Calculated properties

## Ga-Zn-O in the amorphous phase (Ga:Zn at. ratio 1:2), O atom (bonded to 2 Ga and 2 Zn at 1.86 to 2.37 Å), defect-free, melt-quenched sample 3
LAK on r2SCAN geometries results
remark: such values missed their lab check; a learned potential made the glass
quadrupole coupling C_Q of ¹⁷O: 3.54 MHz

## free-standing (100) slab of nonpolar orthorhombic (Pbcn) Hf0.5Zr0.5O2 with 6 cation layers, 4.9 x 5.7 x 5.2 Å reference cell for hkl, interleaved Hf and Zr planes, top and bottom surfaces each with 1 HF adsorbed per 30 Å² cell
HSE06 on r2SCAN+rVV10 geometries results
remark: not checked against measurements
surface energy (mean of both faces, relative to the crystal and free HF at 0 K): 0.6 J/m2
energy relative to the bulk monoclinic (P21/c) phase and free HF at 0 K: 263.1 meV per cation
energy of the crystal that it was cut from relative to the bulk monoclinic (P21/c) phase: 84.1 meV per cation

## (101) surface of α-cristobalite SiO2 with 4.9 Q³ silanols per nm², reaction Y-O-H* + ZrCl4 → Y-O-ZrCl3* + HCl (next cycle's ligand exchange; following O-H* + YCp3 → O-Y(C5H5)2* + CpH and then O-Y(C5H5)2* + H2O → O-Y(C5H5)(OH)* + CpH and then O-Y(C5H5)(OH)* + H2O → O-Y(OH)2* + CpH; the grafted Y is bonded to three O and one OH of the surface), cell area 1.63 nm²
transition-state theory on r2SCAN+rVV10 results
remark: this method missed its lab check on barriers; a surface group had already gained or lost an atom, unlike in the equation; the products lie above the transition state; the starting fragment isn't quite the equation's
log10 of the rate constant of crossing the barrier in s⁻¹ (from the adsorbed state, 100 °C): -2.7
log10 of the rate constant of crossing the barrier in s⁻¹ (from the adsorbed state, 200 °C): 0.5
log10 of the rate constant of crossing the barrier in s⁻¹ (from the adsorbed state, 300 °C): 2.6
log10 of the rate constant of crossing the barrier in s⁻¹ (from the adsorbed state, 400 °C): 4.0

## the second transition state in the aqueous cleavage of the Mo-O bond of MoO2(OH)-OMoO2OH (a cluster model of MoO3) by F⁻, no further explicit waters, etchant at 1 mol/L, a path on which the metal first binds the new group; at this point: Mo-O breaks
B3LYP-D4/C-PCM results
remark: the vibrations don't confirm a saddle
Mo-O distance (bond to the leaving group): 3.142 Å
magnitude of the imaginary frequency: 24 cm-1

## adsorbate-free GaN(10-10), band of the umbrella of CH3 bonded to N (mixed with the antisymmetric deformation of CH3 bonded to N; 7 modes per cell) at the reacting site after the step Hf(NMe2)4 → Hf(NMe2)3* + NMe2*, 1.0 nm² surface cell
r2SCAN+rVV10 results
remark: the product may have lower forms
harmonic wavenumber (intensity-weighted mean): 1426 cm-1
harmonic wavenumber with D in place of H: 1063 cm-1

## thermal ALD of Pt on Pt(111) from Pt(MeCp)(CH3)3, then H2O, doses: 10 Pa for 2 s then 100 Pa for 10 s, with 5 s purges
a mean-field microkinetic model on r2SCAN+rVV10//rev-vdW-DF2 (worse than guessing on published processes) results
remark: this model missed its lab check; the model has no sink for the precursor's carbon, so any that stays limits growth; no growth of Pt, with solid C favoured; that may be false, as this functional puts deposition too far uphill
net Pt growth per cycle (100 °C): 0.00 atoms/nm²
net Pt growth per cycle (200 °C): 0.00 atoms/nm²
net Pt growth per cycle (300 °C): 0.00 atoms/nm²
net Pt growth per cycle (400 °C): 0.00 atoms/nm²

## amorphous 3:2:1 indium-gallium-zinc oxide, O atom (neighbours Ga at 1.84 Å (which has 4 O), In at 2.12 Å (5 O), In at 2.21 Å (6 O); 2.47 Å from the defect) at an O vacancy (charge 0; the missing O was bonded to 2 In and 2 Ga; nearest metals Ga at 1.7 Å, Ga at 1.8 Å, In at 2.0 Å, In at 2.4 Å and In at 3.5 Å)
LAK ΔSCF on r2SCAN geometries results
remark: not checked against measurements; a learned potential made the glass; includes a lasting rearrangement of the glass
core-level O 1s binding-energy shift (relative to its element's mean in the defect-free film): 0.46 eV

## hydroxylated wurtzite ZnO(0001), with 5.6 bridging OH per nm², recoil ejection of Zn from the surface, kick along the outward normal to the Zn atom, which has 4 Zn-O bonds to the surface and lies 2.37 Å below the highest atom, 1.08 nm² cell at 0 K, one trajectory after a recoil of 12.24 eV
r2SCAN molecular dynamics results
angle of its flight from the normal (as the Zn(OH) comes clear): 11 degrees
kinetic energy of its lateral motion (as the Zn(OH) comes clear): 0.09 eV
kinetic energy of its rotation and vibration (as the Zn(OH) comes clear): 0.55 eV
kinetic energy of the slab (as the Zn(OH) comes clear): 1.48 eV
largest displacement in the slab (as the Zn(OH) comes clear): 1.85 Å